Calculated properties

formula	system	functional	remark	C_Q(¹⁷O) [MHz]	electric field gradient asymmetry parameter
a-InGaZnO₄ (cooling rate 270 K/ps)	O atom (bonded to 1 In, 1 Ga and 2 Zn; 3.94 Å from the defect) at interstitial H (charge +1; as a hydroxyl; nearest metals Zn at 2.3 Å, Zn at 2.4 Å, Ga at 2.5 Å, Ga at 2.8 Å and In at 3.2 Å)	r²SCAN	such values missed their lab check; a learned potential made the glass	3.76	0.62